First-principles data

Task: estimate the r2SCAN result for monoclinic ScLuNAs (P21/m) ((2,2) superlattice).
Answer: mean distance from Sc to its 3 nearest neighbours 2.402 Å and mean distance from Lu to its 3 nearest neighbours 2.415 Å